CuGeBi (P3m1) was studied in PET-OMat-S (machine-learned potential) (remark: without LO-TO splitting), where its ω_max(Γ) equals 202 1/cm.
Within rVV10, In6S2Se2Te5 (C2/m) is found to have an average volume per atom of 29 Å³/atom.
aluminium tetraoxycarbide (Al4CO4) (Cmc21) (uniaxial strain ε = -1% along [010]) was studied in r²SCAN, where its elastic strain energy equals 0.513 meV per atom and its uniaxial stress (tension positive) equals -1.321 GPa.
RhZrHf2 (P4/mmm) (uniaxial strain ε = -1.6% along [110]) was studied in GGA-PBEsol, where its average volume per atom equals 19 Å³/atom.
Zn2HgSSe2 (P3m1) was studied in r²SCAN, where its effective mass of electrons equals 0.08 m₀.
Within SG4, GaInSc2O6 (P-3m1) (uniaxial strain ε = -3% along [0001]) is found to have an average volume per atom of 12 Å³/atom.
Within PET-OMAD-S+D3(BJ) (machine-learned potential), In3TeS2 (C2/m) is found to have a compression modulus of 31 GPa.
MoTi2Cd (P4/mmm) was studied in r²SCAN, where its basal-plane ρe-ph at room temperature equals 36.90 μΩ·cm, its phonon contribution to the c-axis resistivity at room temperature equals 38.03 μΩ·cm, its electron-phonon coupling constant λ equals 0.545 and its mean free path of electrons at room temperature equals 3.710 nm.
Within BEEF-vdW, Ag2Zn6B (Fm-3m) is found to have an average volume per atom of 16 Å³/atom.
Within r²SCAN, Li4Cl3Br (Pm-3m) (+2.4% isotropic strain within the (001) plane) is found to have an elastic strain energy of 3.576 meV per atom and an average in-plane stress (σxx + σyy)/2 (tensile > 0) of 1.265 GPa.
SnPb3STe3 (R3m) was studied in AM05, where its average volume per atom equals 31 Å³/atom.
Within GGA-PBEsol, CaRb2Cl2I2 (I4/mmm) (at a pressure of 4.5 GPa) is found to have a calculated min. direct gap of 3.914 eV.